With r2SCAN on r2SCAN+rVV10 geometries, we obtain for an N atom (in C8H25MoN4; bonded to 2 C and Mo; one of 2 alike) of reacted Mo(NMe2)4 (turned into C8H25MoN4 (with H from the slab, on O)) on a-Al2O3 with OH coverage of 7.2 nm⁻² (surface concentration Γ = 0.90 nm⁻²) (remark: one small patch, and a learned potential made the glass; the surface is metastable, as it has a lower form; other products may be lower) a Bader charge of N (ground state) of -1.16 e, a Bader charge of N (with the core hole, counting its charge) of -1.16 e, an adsorbate's gain of Bader electrons with the core hole (which overstates the charge transfer) of 0.16 and a range of the initial-state N 1s shifts over the like atoms (highest less lowest) of 0.09 eV.

With optB88-vdW//r2SCAN+rVV10, we obtain for MoCl5 adsorbed on a full inhibitor layer of octylphosphonic acid (bound by OctPO3H2 + NH2* → PC8H18O3* + NH3; 4.3 per nm²) on amorphous Si3N4 with 4.3 NH2 and 4.3 NH per nm² (1.16 nm² cell) (remark: not checked against measurements; one patch of a glass that a learned potential made; the slab has a lower form) a molecular adsorption energy (negative if bound) of -0.72 eV.

With r2SCAN + T-matrix and Boltzmann transport, we obtain for Ni at the Ga position (Ni_Ga) in α-GaN (1×10^20 uncharged defects per cm³, each with 3 unpaired electrons) (remark: this method missed its lab check; leaves out scattering by the defect's spin or reorientation) a mean phonon-defect scattering rate (1 THz) of 0.0057 ns⁻¹, a mean phonon-defect scattering rate (1.5 THz) of 0.031 ns⁻¹, a mean phonon-defect scattering rate (2 THz) of 0.10 ns⁻¹, a mean phonon-defect scattering rate (3 THz) of 0.60 ns⁻¹, a mean phonon-defect scattering rate (4 THz) of 2.4 ns⁻¹ and a mean phonon-defect scattering rate (6 THz) of 5.9 ns⁻¹.

With LC-ωPBE-D3(BJ)/SMD//B3LYP-D4, we obtain for the aqueous cleavage of the Si-O bond of SiF2-O in the ring SiF2O(SiH2O)3 (a cluster model of SiO2) by OH⁻ (associative attack at 1 molar etchant, with 3 more water molecules included explicitly) (remark: this method missed its lab check; the change with temperature is unreliable) a log10 of the Eyring rate per bond in s⁻¹ (80 °C, 1 mol/L of etchant) of 2.8.